Simulation summary

When the gas-phase reaction TaBr5 + H2 → TaHBr4 + HBr is calculated with ωB97M-V//PBE0-D3(BJ) (remark: not checked against measurements), the reaction enthalpy at 298 K is 96.5 kJ/mol, the Gibbs energy of reaction at 298 K and 1 bar is 85 kJ/mol, the Gibbs energy of reaction at 500 K and 1 bar is 77 kJ/mol and the Gibbs energy of reaction at 700 K and 1 bar is 70 kJ/mol.
When the gas-phase dissociation ZnCl(StBu)⁻ → Zn(StBu) + Cl⁻ is calculated with ωB97M-V//ωB97X-D3(BJ) (remark: not checked against measurements), the dissociation energy at 0 K is 1.78 eV.
We ran ωB97M-V//ωB97X-D3(BJ) on gaseous Si(vinyl)Cl (name: chloro(vinyl)silicon) and found that its ground-state spin multiplicity is 1.
We ran DFT (r2SCAN) on In/Nb co-substituted Pca2₁ ZrO2 (In on 6.25% of cation sites, Nb on 6.25% of cation sites) (stress-free, one quasi-random Zr28In2Nb2O64 cell, lowest unconstrained path found for polarization reversal in 32 formula units) (remark: not checked against measurements; its saddle is one of uniform reversal) and found that its switching barrier is 33.8 meV per formula unit.
We ran DFT (r2SCAN) on an O atom (bonded to 2 Ga and 1 Zn; 3.16 Å from the defect) at an O vacancy holding two H (charge +2; as one H on metal and a hydroxyl; the missing O was bonded to 3 Ga; nearest metals Ga at 1.6 Å, Ga at 2.0 Å, Ga at 2.7 Å, Ga at 3.4 Å and Ga at 3.4 Å) in a-GaZnO (Ga:Zn = 2:1) (remark: not checked against measurements; a learned potential made the glass; includes a lasting rearrangement of the glass; without the cell's charged background, about 0.2 eV higher per unit of positive charge; with the core hole its sign may differ) and found that its initial-state O 1s binding-energy shift (relative to its element's mean in the defect-free film) is -0.16 eV and its initial-state O 1s binding-energy shift (relative to the same atom without the defect) is -0.33 eV.
When aqueous [La(C2H4NO2)(H2O)8]²⁺ (tricapped trigonal prismatic, singlet, ligand bound by 1 carboxyl O; ligand, in any protonation state: glycinate) is calculated with ωB97M-V/SMD//B3LYP-D4 with 12 explicit outer waters, the total intrinsic atomic orbital charge on the outer waters is 0.42 e.
When the reaction PH2(tBu) → PH2* + tBu* (PH2(tBu) = (tert-butyl)phosphine) on bare Si(100), with buckled dimers (p(2×2)) (1.18 nm² cell, gas at 10 Pa) is calculated with transition-state theory on rev-vdW-DF2//r2SCAN+rVV10 (remark: this method missed its lab check on sticking probabilities; a higher saddle may lie on the way; a lower path may exist; with estimated vibrations), the log10 of the rate constant of the reaction from the adsorbed state in s⁻¹ (250 °C) is -0.7.
When an isolated pair of neutral Ca and Ta atoms (lowest electronic state found, head-on collision, by centre-of-mass energy) is calculated with scalar-relativistic PBE0 (remark: not checked against measurements), the distance of closest approach (at 300 eV) is 0.840 Å, the distance of closest approach (at 1000 eV) is 0.608 Å and the distance of closest approach (at 3000 eV) is 0.4331 Å.